DFT results

Mg3Sc3Rh2 (P-62m)
functional: r2SCAN+rVV10
ΔE_f: -0.49 eV atom⁻¹

GeSi2Ti2V (Cmmm, orthorhombic)
functional: r2SCAN+rVV10
ΔE_f: -0.45 eV atom⁻¹

ordered BeZn0.5Cd0.5S2 (Pc, monoclinic)
functional: SCAN
remark: doubtful: it includes the strain energy of another functional's geometry
ΔE_f: -1.04 eV atom⁻¹

In7Sn3 (C2/m, monoclinic)
functional: SevenNet-0 (machine-learned potential)
remark: doubtful: it relaxed to a cell whose proportions differ from the given one's by over 8%
ΔE_f: -0.01 eV atom⁻¹